| Compound | Symmetry | System | observed | Method | Result |
|---|---|---|---|---|---|
| chalcopyrite copper gallium diselenide(110) slab | - | 4.0 Å thick film | bulk CuGaSe2 (I-42d): band gap 1.63 eV | HSE06 | computed lowest direct band-gap energy E_dir 2.848 eV |
| monoclinic GaPN₂O(010) slab | Cm | 17.6 Å thick film | - | PBEsol | surface energy γ 2.15 J/m² |
| rhombohedral LiAc₄HgGe₂ | R3̄m | substitutional Ba impurity at the Ac site (8-fold site), doped with 25% barium | - | WC | N(E) within ~0.4 eV of EF 0.807 states/eV per atom |
| wolframite-type ScTaO4 | P2/c | neutral Sc vacancy, 24-atom cell | - | r2SCAN+D3(BJ)-ATM | net spin magnetisation per cell 3 μ_B; maximum spin magnetic moment on a single atom 0.799 μ_B |
| TiCoPtAl | Pmmm | Sc substituting for Ti, 25% Sc | - | PBE | cell parameter a 3.337 Å; b-axis length 4.076 Å; cell parameter along the c axis 4.215 Å; mean dopant–neighbour distance over the 12 closest atoms 2.800 Å; ΔV_atom/V_atom 1.731 % |
| monoclinic ordered SnS₀.₅SeTe₀.₅ | Pm | - | - | rev-vdW-DF2 | atomic volume 26.9 Å³/atom |
| Cd2SnO4 | Pbam | (010) surface, 10.0 Å film | - | PBEsol | average nearest-neighbor distance ⟨dNN⟩ 2.095 Å; z_max − z_min of the slab's atomic positions 8.595 Å; smallest interatomic separation 2.034 Å |
| orthorhombic ordered In₀.₂₅Al₀.₂₅Ga₀.₅Sb | Pmm2 | - | - | PBEsol | incompressibility 49 GPa |
| L10 CuNi | - | - | - | PBE | density 8.934 g cm⁻³; average nearest-neighbor distance ⟨dNN⟩ 2.509 Å; mean Ni–neighbor distance (12 nearest neighbors) 2.523 Å; mean Cu–neighbor distance (12 nearest neighbors) 2.523 Å |
| orthorhombic Cu₂Al₃ | Immm | - | - | PBEsol | cell parameter a 2.732 Å; b-axis length 3.623 Å; cell parameter along the c axis 13.96 Å |
| zinc selenide(110) slab | - | 5.9 Å thick film | ZnSe (F-43m): band gap 2.7 eV (p-type) | HSE06 | computed lowest direct band-gap energy E_dir 3.142 eV |
| AlN | Fm-3m | (001) surface, 6.1 Å film | - | PBEsol | surface energy γ 1.56 J/m² |
| orthorhombic ordered Ba₀.₅Sr₀.₅Hf₀.₅Ti₀.₅O₃ | Pmmm | - | - | PBE | atomic volume 13.6 Å³/atom |
| monoclinic NiCu₆ | C2/m | - | - | PET-OMat-S (machine-learned potential) | frequency of the lowest Γ-point optical mode (negative values denote imaginary frequencies) 108.7 cm^-1 |
| TaNbO5 | Cm | (010) surface, 3.9 Å film | - | PBE | surface energy γ 0.53 J/m² |
| orthorhombic CuZnSn(110) slab | Fmmm | 6.8 Å thick film | - | PET-MAD-S 1.6 (machine-learned potential) | surface energy γ 0.83 J/m² |